Formula; Symmetry; Case; Functional; Remark; Result
clean InAs(001)-β2(2×4); -; "reaction Ga(CH3)3(g) → Ga(CH3)2* + CH3* (dissociative adsorption; Ga(CH3)2 goes to the As atom and CH3 to the In atom) at a threefold atom at the trench's edge and the dimer atom that it bears (bare In and bare As), 2.96 nm² cell"; r²SCAN+rVV10; -; "Ga-As distance at the transition state (a bond that the reaction forms) 2.59 Å; C-In distance at the transition state (a bond that the reaction forms) 2.41 Å; Ga-C distance at the transition state (a bond that the reaction breaks) 2.26 Å; lower bound on the transition state's imaginary frequency 20 cm-1"
gas-phase dissociative ionization e⁻ + WCl5(NEt2) → WCl4(NEt2)⁺ + Cl + 2 e⁻; -; -; B2GP-PLYP-D3(BJ)//ωB97X-D3(BJ); not checked against measurements; thermochemical threshold energy at 0 K 9.83 eV
bimolecular gas-phase exchange GeCl4 + GeH4 → GeHCl3 + GeH3Cl; -; -; PBE0-D3(BJ)//ωB97X-D3(BJ); not checked against measurements; reaction enthalpy at 298 K -6.9 kJ/mol
luzonite Ga3AlAs4; P-43m; Pb on Al's site, an ordered alloy; DD-RSH-CAM; -; "distance from the Pb atom to its nearest neighbour, As (charge -1) 2.78 Å; displacement of the Pb atom from the lattice site (charge -1) 0.54 Å"
As in place of one Zr atom 1.1 Å below the Si-terminated ZrSi2(021) surface; -; axes c < a < b, As relaxes off the site; BEEF-vdW on rescaled rev-vdW-DF2 geometries; "the same calculation in rev-vdW-DF2 missed its lab check on pure metals; metastable, as a structure with a displaced host atom lies lower"; substitution energy (As taken from gaseous AsH3 minus 3/2 H2, Zr returned to solid Zr) 2.67 eV
intermediate in the aqueous oxidation of the Si-H bond of Si(OSiH3)2(SiH3)-H (a cluster model of silicon's native oxide) by H2O2 with F⁻; -; "3 further explicit waters, etchant at 1 mol/L, its parts already together, multistep oxidation; at this point: adduct"; B3LYP-D4/C-PCM; -; Si-H distance (bond to the leaving group) 1.484 Å
alpha-alumina; -; interstitial Cu atom neighboring a C atom occupying an O lattice site, charge +1, spin 1, about C1 symmetry, nucleus: Cu with 1 C at 1.89 Å, 5 O at 1.98 to 2.11 Å and 2 Al at 2.21 to 2.27 Å, part of the defect, 1.89 Å from the atom with the most spin; r²SCAN on HSE06 geometries; -; net spin on the atom (in its Voronoi cell) 0.503 electrons
bare (100)-oriented germanium surface with asymmetric dimers in a primitive (2×2) pattern; -; "C atom (in C2H6N; bonded to 3 H and N; one of 2 alike) of the adsorbed product of the step SiH(NMe2)3 → SiH(NMe2)2* + NMe2*, adsorbed at a surface density of 0.78 × 10¹⁴ per cm²"; r²SCAN ΔSCF on r²SCAN+rVV10 geometries; "not checked against measurements; the product may have lower forms"; "core-level C 1s binding-energy shift (relative to C bonded to 3 H and N in gaseous SiH(NMe2)3) -1.07 eV; initial-state part of the C 1s shift (relative to C bonded to 3 H and N in gaseous SiH(NMe2)3) 0.65 eV; final-state (screening) part of the C 1s shift (relative to C bonded to 3 H and N in gaseous SiH(NMe2)3) -1.72 eV"